formula & space group & functional & result \\
\hline
triclinic Zn$_{3}$Mn$_{2}$Ta$_{4}$O$_{16}$ & P1, #1 & r²SCAN+U & elastic stiffness constant C$_{24}$ 10.7 GPa; elastic stiffness constant C$_{25}$ -9.0 GPa; elastic stiffness constant C$_{26}$ -14.0 GPa; elastic stiffness constant C$_{34}$ 14.1 GPa; elastic stiffness constant C$_{35}$ -9.0 GPa; elastic stiffness constant C$_{36}$ -4.4 GPa \\
GaVSc2C & P4/mmm & r2SCAN & elastic stiffness constant C$_{11}$ 264 GPa; elastic stiffness constant C$_{12}$ 18.3 GPa; elastic stiffness constant C$_{13}$ 50.1 GPa; elastic stiffness constant C$_{33}$ 313 GPa; elastic stiffness constant C$_{44}$ 83.8 GPa; elastic stiffness constant C$_{66}$ 61.8 GPa \\
cubic YP$_{2}$O$_{7}$ & Pa-3, #205 & r2SCAN & elastic stiffness constant C$_{11}$ 144 GPa; elastic stiffness constant C$_{12}$ 61.6 GPa; elastic stiffness constant C$_{44}$ 18.9 GPa \\
orthorhombic Y$_{5}$Sb$_{4}$Te & Immm, #71 & r²SCAN+rVV10 & elastic stiffness constant C$_{11}$ 119 GPa; elastic stiffness constant C$_{12}$ 18.2 GPa; elastic stiffness constant C$_{13}$ 61.1 GPa; elastic stiffness constant C$_{22}$ 165 GPa; elastic stiffness constant C$_{23}$ 18.2 GPa; elastic stiffness constant C$_{33}$ 118 GPa \\
Ti2Rh & Cmcm & r2SCAN & elastic stiffness constant C$_{44}$ 89.6 GPa; elastic stiffness constant C$_{55}$ 62.3 GPa; elastic stiffness constant C$_{66}$ 73.8 GPa \\
Sr2Al(CO3)F5 & P21/c & r2SCAN & elastic stiffness constant C$_{46}$ 2.1 GPa \\
monoclinic TlZnInCl$_{4}$ & P2$_{1}$/m, #11 & r²SCAN+rVV10 & elastic stiffness constant C$_{46}$ -1.1 GPa \\
triclinic AgPd(SO$_{4}$)$_{2}$ & P-1, #2 & r2SCAN & elastic stiffness constant C$_{44}$ 27.3 GPa; elastic stiffness constant C$_{55}$ 23.8 GPa; elastic stiffness constant C$_{66}$ 26.4 GPa; elastic stiffness constant C$_{14}$ 7.0 GPa; elastic stiffness constant C$_{15}$ -2.6 GPa; elastic stiffness constant C$_{16}$ 4.3 GPa \\
Y2NiGa & P21/m & r2SCAN & elastic stiffness constant C$_{46}$ 4.6 GPa \\
trigonal ordered W$_{0.75}$Mo$_{0.25}$Te$_{0.5}$Se$_{0.5}$S & P3m1, #156 & r²SCAN+rVV10 & elastic stiffness constant C$_{11}$ 203 GPa; elastic stiffness constant C$_{12}$ 52.0 GPa; elastic stiffness constant C$_{13}$ 11.2 GPa; elastic stiffness constant C$_{33}$ 51.1 GPa; elastic stiffness constant C$_{44}$ 16.5 GPa; elastic stiffness constant C$_{14}$ -0.1 GPa \\
orthorhombic ScCoB$_{4}$ & Pbam, #55 & r2SCAN & elastic stiffness constant C$_{44}$ 147 GPa; elastic stiffness constant C$_{55}$ 157 GPa; elastic stiffness constant C$_{66}$ 243 GPa \\
triclinic La$_{2}$Te$_{4}$SO$_{14}$ & P-1, #2 & r2SCAN & elastic stiffness constant C$_{45}$ -1.0 GPa; elastic stiffness constant C$_{46}$ 4.4 GPa; elastic stiffness constant C$_{56}$ -0.7 GPa \\
orthorhombic SrCaGaGe & Amm2, #38 & r2SCAN & elastic stiffness constant C$_{11}$ 98.7 GPa; elastic stiffness constant C$_{12}$ 20.1 GPa; elastic stiffness constant C$_{13}$ 20.8 GPa; elastic stiffness constant C$_{22}$ 82.2 GPa; elastic stiffness constant C$_{23}$ 23.1 GPa; elastic stiffness constant C$_{33}$ 68.1 GPa \\
Y3GaS & Cmcm & r²SCAN+rVV10 & elastic stiffness constant C$_{44}$ 30.3 GPa; elastic stiffness constant C$_{55}$ 44.0 GPa; elastic stiffness constant C$_{66}$ 66.1 GPa \\
monoclinic CaC & C2/m, #12 & r²SCAN+rVV10 & elastic stiffness constant C$_{11}$ 61.9 GPa; elastic stiffness constant C$_{12}$ 15.5 GPa; elastic stiffness constant C$_{13}$ 20.3 GPa; elastic stiffness constant C$_{22}$ 78.4 GPa; elastic stiffness constant C$_{23}$ 9.0 GPa; elastic stiffness constant C$_{33}$ 57.9 GPa \\
orthorhombic MnAl$_{2}$O$_{4}$ & Imma, #74 & r²SCAN+U & elastic stiffness constant C$_{11}$ 333 GPa; elastic stiffness constant C$_{12}$ 94.0 GPa; elastic stiffness constant C$_{13}$ 153 GPa; elastic stiffness constant C$_{22}$ 370 GPa; elastic stiffness constant C$_{23}$ 158 GPa; elastic stiffness constant C$_{33}$ 350 GPa \\
monoclinic Ba$_{4}$Sr$_{2}$Ca$_{3}$ & C2/m, #12 & r2SCAN & elastic stiffness constant C$_{44}$ 11.8 GPa; elastic stiffness constant C$_{55}$ 1.7 GPa; elastic stiffness constant C$_{66}$ 11.4 GPa; elastic stiffness constant C$_{15}$ 0.7 GPa; elastic stiffness constant C$_{25}$ -0.2 GPa; elastic stiffness constant C$_{35}$ 0.4 GPa \\
rhombohedral CaSnSe$_{3}$ & R-3, #148 & r²SCAN+rVV10 & elastic stiffness constant C$_{15}$ 7.5 GPa \\
orthorhombic Sr$_{2}$AlSbSe$_{5}$ & Cmc2$_{1}$, #36 & r²SCAN+rVV10 & elastic stiffness constant C$_{44}$ 18.9 GPa; elastic stiffness constant C$_{55}$ 34.7 GPa; elastic stiffness constant C$_{66}$ 26.5 GPa \\
monoclinic Sr$_{2}$GaGe & P2$_{1}$/m, #11 & r2SCAN & elastic stiffness constant C$_{11}$ 67.9 GPa; elastic stiffness constant C$_{12}$ 18.2 GPa; elastic stiffness constant C$_{13}$ 21.1 GPa; elastic stiffness constant C$_{22}$ 87.2 GPa; elastic stiffness constant C$_{23}$ 19.3 GPa; elastic stiffness constant C$_{33}$ 73.6 GPa \\
monoclinic MgTi$_{4}$S$_{8}$ & C2/m, #12 & r2SCAN & elastic stiffness constant C$_{44}$ 23.5 GPa; elastic stiffness constant C$_{55}$ 23.1 GPa; elastic stiffness constant C$_{66}$ 58.0 GPa; elastic stiffness constant C$_{15}$ 2.0 GPa; elastic stiffness constant C$_{25}$ -3.4 GPa; elastic stiffness constant C$_{35}$ 0.8 GPa \\
monoclinic Sr$_{8}$Ga$_{2}$Ge & C2/m, #12 & r2SCAN & elastic stiffness constant C$_{11}$ 30.3 GPa; elastic stiffness constant C$_{12}$ 14.1 GPa; elastic stiffness constant C$_{13}$ 10.9 GPa; elastic stiffness constant C$_{22}$ 43.0 GPa; elastic stiffness constant C$_{23}$ 14.0 GPa; elastic stiffness constant C$_{33}$ 38.3 GPa \\
BaTl4 & C2/m & r2SCAN & elastic stiffness constant C$_{46}$ 0.1 GPa \\
Ba3WO6 & P-1 & r2SCAN & elastic stiffness constant C$_{45}$ 1.3 GPa; elastic stiffness constant C$_{46}$ -8.5 GPa; elastic stiffness constant C$_{56}$ 5.3 GPa \\